Cl-terminated Si0.5Ge0.5(100)-(2×1) (one Cl per dimer atom), SiH4 adsorbed, 1.22 nm² supercell by r2SCAN+rVV10 (remark: one random arrangement of the alloy) -> Δμz of the cell on adsorption, with z along the outward normal and positive meaning positive end outward -0.01 e Å, ZPE correction to E_ads 0.02 eV, entropy of adsorption in the harmonic approximation at 250 °C and 1 bar -88 J/(mol K)
Cu (space group Fm-3m), B step (close-packed, with a triangular microfacet) on the (111) surface, unreconstructed, one layer high, from the vicinal (331) surface with terraces 5.1 Å wide by LDA on rescaled PBEsol geometries (remark: the same calculation in r2SCAN+rVV10 missed its lab check) -> step energy per repeat unit along the edge 338 meV, step formation energy β per unit length 135.6 meV/Å
loss of one Br atom from adsorbed SiBrI2 to the surface, forming SiI2* and Br*, on Si-terminated TaSi2(10-12) by r2SCAN+rVV10//rev-vdW-DF2 (remark: the same calculation in rev-vdW-DF2 missed its lab check) -> forward activation barrier from the adsorbed reactant 0.29 eV
a-InGaZnO4 at a low density of 4.75 g/cm³, O atom (bonded to 2 In and 1 Ga; 2.79 Å from the defect) at an O vacancy (charge +2; the missing O was bonded to 1 In, 1 Ga and 1 Zn; nearest metals Ga at 2.1 Å, In at 2.5 Å, Zn at 2.5 Å, In at 3.3 Å and Ga at 3.4 Å) by r2SCAN (remark: not checked against measurements; a learned potential made the glass; without the cell's charged background, about 0.2 eV higher per unit of positive charge; with the core hole its sign may differ) -> initial-state ΔBE(O 1s) vs. the O mean in the defect-free film 0.01 eV, O 1s binding energy shift in the initial-state approximation, relative to the same atom without the defect -0.07 eV